| formula | symmetry | functional | modulus of rigidity [GPa] | modulus of elasticity [GPa] |
|---|---|---|---|---|
| ferric titanate | P$\bar{1}$ | DFT-r2SCAN | 60 | 155 |
| ErVO3 | Pnma | DFT-r2SCAN | 95 | 247 |
| 1T-zirconium ditelluride | - | r2SCAN+D4 | 18 | 44 |
| Hf$_3$Al$_3$N | Fd$\bar{3}$m | DFT-r2SCAN | 100 | 247 |
| Nb$_2$Te$_2$S | P2$_1$/m | r2SCAN+rVV10 | 40 | 101 |
| NiPd | R$\bar{3}$m | DFT-r2SCAN | 80 | 209 |
| La$_4$Mg$_3$Sn | R$\bar{3}$m | r2SCAN+rVV10 | 21 | 52 |
| Ti$_2$FeCoSb$_2$ | R3m | DFT-r2SCAN | 72 | 181 |
| TiCoNi$_2$ | Amm2 | DFT-r2SCAN | 99 | 255 |
| Ba$_2$MnTiO$_5$ | Ima2 | r2SCAN+U | 54 | 135 |
| Ba15WP48 | P1 | r2SCAN+rVV10 | 25 | 62 |
| GaGeO$_3$ | R$\bar{3}$ | DFT-r2SCAN | 44 | 122 |
| calcium scandate | Pnma | r2SCAN+rVV10 | 94 | 236 |
| NiCu$_3$Al$_6$ | P3m1 | DFT-r2SCAN | 77 | 191 |
| ZrTi$_2$Ga$_4$ | I4/mmm | DFT-r2SCAN | 77 | 191 |
| Hf15SiO32 | P1 | DFT-r2SCAN | 91 | 236 |
| La$_2$NiIr$_2$ | Immm | DFT-r2SCAN | 24 | 67 |
| HfNbNi$_6$ | P$\bar{6}$m2 | DFT-r2SCAN | 89 | 236 |
| Pt$_5$AgSi | P4/mmm | DFT-r2SCAN | 62 | 169 |
| Cu2GaTe3 | Imm2 | DFT-r2SCAN | 21 | 56 |
| LaNi$_2$Si$_2$ | I4/mmm | DFT-r2SCAN | 64 | 163 |
| ordered Sr$_{0.875}$Ca$_{0.125}$CrO$_4$ | P1 | DFT-r2SCAN | 29 | 75 |
| AgCd2AlS4 | Pmn21 | r2SCAN+rVV10 | 18 | 48 |
| Ni$_2$Ir | Cmcm | DFT-r2SCAN | 111 | 287 |
| D019 WCo$_3$ | - | DFT-r2SCAN | 133 | 340 |
| Ca$_3$Zr$_2$O$_7$ | Cmc2$_1$ | DFT-r2SCAN | 74 | 189 |
| W$_3$O$_8$ | Pbam | r2SCAN+U+rVV10 | 88 | 231 |
| CuAsTe | C2/m | r2SCAN+rVV10 | 12 | 32 |
| alpha-NaVO$_2$ | - | r2SCAN+U | 83 | 205 |
| CsLuZnS3 | Cmcm | DFT-r2SCAN | 22 | 53 |
| YCoAl2 | Cmcm | DFT-r2SCAN | 52 | 131 |
| SrMg$_{11}$Pt | C2/m | DFT-r2SCAN | 20 | 53 |